Computed values

We ran DFT-PBE on Ca2 P1(112̄0) surface in R3̄m (t_film = 10.4 Å) and found that its electronic DOS in a window of about ±0.2 eV centered on the Fermi energy is 0.410 states/eV per atom.

When a sheet of PbSnSe2Te in R3m (2 layers) is calculated with DFT-PBE, the electronic DOS in a window of about ±0.2 eV centered on the Fermi energy is 0.396 states/eV per atom.